{"compound": "amorphous InGaZnO4 quenched at 270 K/ps", "system": "Zn atom (bonded to 4 O at 1.88 to 2.47 Å), pristine, quenched model 3", "method": "LAK on r2SCAN geometries", "remark": "such values missed their lab check; a learned potential made the glass", "⁶⁷Zn C_Q [MHz]": 45.9}